Simulation summary

| Formula | Symmetry | Case | Theory | Result |
|---|---|---|---|---|
| BaCl2 | P-62m | - | DD-r2SCANH with spin-orbit coupling | calculated VBM–CBM gap 7.4 eV |
| Na2HfF6 | P-31m | gap: HSE06, wavelength: 589, thickness: 500 | an independent-particle absorption spectrum (r2SCAN, shifted to HSE06's gap) | calculated energy of the absorption threshold above the fundamental gap 0.10 eV; polarization anisotropy of the absorption onset 0.16 eV |
| ZnGa2GeN4 | Pmn21, #31 | - | r2SCAN+rVV10 | density 6.14 g cm⁻³; energy above the lowest-energy combination of other phases -1 meV per atom; crystal binding energy relative to isolated atoms 4.43 eV atom⁻¹ |
| Hf2Zr3Ir3H | P63/mcm, #193 | - | a learned potential, at 300 K with vibrations, on a structure that the potential relaxed and DFT didn't | V(300 K) from an ML potential including phonons 17.06 Å^3/atom |
| Cs4SnSiP4 | I222, #23 | - | r2SCAN+rVV10 | E_f -0.6 eV atom⁻¹ |
| NbO2(ClO2) | P21, #4 | - | r2SCAN+rVV10 | cell volume per atom 14 Å^3/atom |
| Rb2Ba2CeO5 | C2, #5 | temperature: 300 | Boltzmann equation in PET-OMat, on a structure that the potential relaxed and DFT didn't | average κL at room temperature (MLIP, BTE) 1.43 W/mK; largest eigenvalue of the κl tensor at room temperature (MLIP + BTE) 1.73 W/mK; MLIP-BTE phonon thermal conductivity at room temperature, minimised over all directions 1.13 W/mK; ratio of maximum to minimum directional lattice thermal conductivity at room temperature from the Boltzmann transport equation with a machine learning interatomic potential 1.53; isotopically pure mean κL at room temperature (MLIP, BTE) 1.43 W/mK; phonon ⟨Γ/ω⟩ at room temperature (MLIP, BTE) 7.5 % |
| CsBr2F | P4mm, #99 | - | r2SCAN+rVV10 | cell volume per atom 32 Å^3/atom |
| RePCl | P21/c, #14 | - | HSE06 hybrid DFT | calculated VBM–CBM gap 1.4 eV |
| Ba2YVO6 | Amm2, #38 | - | r2SCAN meta-GGA | density 5.47 g cm⁻³; energy above the lowest-energy combination of other phases 77 meV per atom; crystal binding energy relative to isolated atoms 6.21 eV atom⁻¹ |
| NaLaCdO3 | Imm2, #44 | - | r2SCAN meta-GGA | density 6.11 g cm⁻³; crystal binding energy relative to isolated atoms 4.75 eV atom⁻¹ |
| thallium niobate (TlNbO3) | C2/c, #15 | - | r2SCAN meta-GGA | mean effective mass m* of the heavier charge carrier 1.43 m₀ |